gas-phase ion-pair dissociation e⁻ + GeCl3(OAc) → GeCl2(OAc)⁺ + Cl⁻ + e⁻; PBE0-D3(BJ)//ωB97X-D3(BJ) (remark: not checked against measurements); reaction threshold energy from thermochemistry at 0 K 7.37 eV
electron-induced heterolysis GeH(NH2)3 → GeH(NH2)2⁺ + NH2⁻ in the gas phase; PBE0-D3(BJ)//ωB97X-D3(BJ) (remark: not checked against measurements); reaction threshold energy from thermochemistry at 0 K 9.33 eV
gas-phase dissociative ionization e⁻ + GeCl2(OMe2) → GeCl(OMe2) + Cl⁺ + 2 e⁻; PBE0-D3(BJ)//ωB97X-D3(BJ) (remark: not checked against measurements); reaction threshold energy from thermochemistry at 0 K 17.08 eV
gas-phase electron-impact dissociative ionization GaBrI + e⁻ → I⁺ + GaBr + 2e⁻; B2GP-PLYP-D3(BJ)//ωB97X-D3(BJ) (remark: not checked against measurements); reaction threshold energy from thermochemistry at 0 K 11.27 eV
O⁻ production by DEA to gas-phase Rh(O)H2 with RhH2 as the neutral fragment; PBE0-D3(BJ)//ωB97X-D3(BJ) (remark: not checked against measurements); reaction threshold energy from thermochemistry at 0 K 1.96 eV
gas-phase ion-pair formation e⁻ + SiCl3(NHtBu) → SiCl2(NHtBu)⁺ + Cl⁻ + e⁻; PBE0-D3(BJ)//ωB97X-D3(BJ) (remark: not checked against measurements); reaction threshold energy from thermochemistry at 0 K 7.83 eV
NH3⁺ + GaH2 + 2e⁻ fragmentation channel of gas-phase GaH2(NH3) under electron impact; CCSD(T)//ωB97X-D3(BJ) (remark: not checked against measurements); reaction threshold energy from thermochemistry at 0 K 10.84 eV
gas-phase ion-pair formation e⁻ + InMe(NHMe) → In(NHMe)⁺ + CH3⁻ + e⁻; CCSD(T)//ωB97X-D3(BJ) (remark: not checked against measurements); reaction threshold energy from thermochemistry at 0 K 8.04 eV
gas-phase ion-pair formation e⁻ + P(OEt) → P⁻ + OEt⁺ (rearranged) + e⁻; B2GP-PLYP-D3(BJ)//ωB97X-D3(BJ) (remark: not checked against measurements); reaction threshold energy from thermochemistry at 0 K 8.91 eV
F⁻ production by DEA to gas-phase YFCl2 with YCl2 as the neutral fragment; CCSD(T)//ωB97X-D3(BJ) (remark: not checked against measurements); reaction threshold energy from thermochemistry at 0 K 3.49 eV
gas-phase ion-pair dissociation e⁻ + RhF2Cl → RhFCl⁺ + F⁻ + e⁻; ωB97M-V//ωB97X-D3(BJ) (remark: not checked against measurements; a ground state's spin is unsure); reaction threshold energy from thermochemistry at 0 K 10.00 eV
the gas-phase dissociative ionization e⁻ + Sn(OH)2 → Sn(OH) + OH⁺ + 2 e⁻; B2GP-PLYP-D3(BJ)//ωB97X-D3(BJ) (remark: not checked against measurements); reaction threshold energy from thermochemistry at 0 K 17.03 eV